Simulation summary

Formula; Symmetry; Case; Theory; Remark; Result
the reaction SiI2N(C(CH3)(NCH3))(CH3)* → Me-amd* + SiI2* on Ni/Si-terminated NiSi(111); -; Me-amd: N,N'-dimethylacetamidinate; RPBE//rev-vdW-DF2; only an estimate, as no saddle converged; activation barrier from the adsorbed reactant 0.50 eV
copper dialuminide; I4/mcm; free-standing (110) slab, 2.26 nm thick,, 21 atomic layers, both faces Al-terminated and cut 1.35 Å above the next Al layer, 300 K, current along [001]; PBEsol on rescaled r2SCAN geometries; not checked against measurements; "ballistic conductance per width (Fermi level shifted by -0.2 eV) 24.0 G₀/nm; ballistic conductance per width (Fermi level shifted by -0.1 eV) 24.7 G₀/nm; ballistic conductance per width (Fermi level shifted by +0.1 eV) 24.0 G₀/nm; ballistic conductance per width (Fermi level shifted by +0.2 eV) 24.4 G₀/nm"
[MoO2F3(H2O)]⁻ = [MoO2F3(OH)]²⁻ + H⁺ (aqueous); -; -; ωB97M-V/SMD//B3LYP-D4 with 12 explicit outer waters; "this method missed its lab check; the method's mean absolute error on like measurements is 1.6 log units"; "pKa at 25 °C 6.7; standard Gibbs energy of reaction at 25 °C 38.5 kJ/mol"
near-interface Si dangling bond with two Si and one O back-bonds at SiO2 on Si-strained Si0.75Ge0.25(001); -; 0.7 Å into the Si0.75Ge0.25 from interface 2, total charge 0, reaction: Si-H + HF → Si-F + H2; HSE06; "one path at one site in one model; an end point may not be fully relaxed; the products have a lower arrangement; not checked against measurements"; "reverse barrier 1.50 eV; reaction energy (final less initial state) -0.16 eV"
formation of [Ge(HO2)(OH)3(H2O)] from [Ge(OH)4] and H2O2 in aqueous solution; -; ligand, in any protonation state: peroxide; ωB97M-V/SMD//B3LYP-D4 with no outer waters; not checked against measurements, and ωB97M-V/SMD's mean absolute error on binding constants is 8.1 log units; "log10 of the equilibrium constant at 25 °C -6.1; standard Gibbs energy of reaction at 25 °C 34.6 kJ/mol"
reaction MoH(EtCp)2* → Mo(EtCp)2* + H* on Mo(110); -; -; RPBE//rev-vdW-DF2; this method puts whole depositions too far uphill; reaction energy (each species adsorbed separately) -0.17 eV
gas-phase ion-pair formation e⁻ + IrMeCl → IrCl⁻ + CH3⁺ + e⁻; -; -; ωB97M-V//ωB97X-D3(BJ); "not checked against measurements; a ground state's spin is unsure"; thermochemical threshold energy at 0 K 10.58 eV
saddle point of the gas-phase Al(CH3)3 + HOSiH2OSiH2OH → Al(OSiH2OSiH2OH)(CH3)2 + CH4 reaction; -; "singlet path; second reactant: a molecular model of a pair of neighbouring silanols; surface modeled: silica"; ωB97X-D3(BJ); -; "magnitude of the imaginary frequency 809 cm-1; total Hirshfeld charge on the first reactant's atoms -0.11 e"